DFT results

AlHf4N3 [P63/mmc], interstitial Br; r2SCAN; interstitial bromine binding energy: -2.78 eV; ΔV on adding one Br atom: 19.2 Å3; change in the cell's net magnetic moment due to a single bromine interstitial: 0.00 Bohr magnetons